Computed values

At the LAK ΔSCF on r2SCAN geometries level, an O atom (neighbours Ga at 1.80 Å (which has 4 O), Zn at 1.87 Å (4 O), In at 2.20 Å (6 O); 3.53 Å from the defect) at an O vacancy (charge 0; the missing O was bonded to 1 Ga and 2 Zn; nearest metals Zn at 1.8 Å, Zn at 2.4 Å, Ga at 3.5 Å, Zn at 3.6 Å and Zn at 3.6 Å) in InGaZnO4 in the amorphous state (remark: not checked against measurements; a learned potential made the glass; it may ionize in a larger cell; includes a lasting rearrangement of the glass) shows a core-level O 1s binding-energy shift (relative to its element's mean in the defect-free film) of -0.38 eV.